{"compound": "aqueous conversion of [Ge(C7H5O3)(OH)3(H2O)] (trigonal bipyramidal, singlet, ligand bound by 1 carboxyl O, protonated at phenolic O) to [Ge(C7H4O3)(OH)2(H2O)] (trigonal bipyramidal, singlet, ligand bound by 1 carboxyl O and 1 phenolic O)", "system": "balanced by liquid water; ligand, in any protonation state: salicylate", "method": "ωB97M-V/SMD//B3LYP-D4 with no outer waters", "remark": "not checked against measurements", "standard Gibbs energy change at 25 °C [kJ/mol]": -3.9}
{"compound": "aqueous conversion of [Mg(C2H4NO2)(OH)(H2O)3] (octahedral, singlet, ligand bound by 1 amine N and 1 carboxyl O) to [Mg(C2H4NO2)(OH)(H2O)4] (octahedral, singlet, ligand bound by 1 carboxyl O)", "system": "balanced by liquid water; ligand, in any protonation state: glycinate", "method": "LC-ωPBE-D3(BJ)/SMD//B3LYP-D4 with no outer waters", "remark": "not checked against measurements", "standard Gibbs energy change at 25 °C [kJ/mol]": 23.2}